- Si: silicon with 1 B and 1 F added, and 3 Si removed, in charge state −1, structure 54a8fd: PBEsol net change in energy since the start -0.55 eV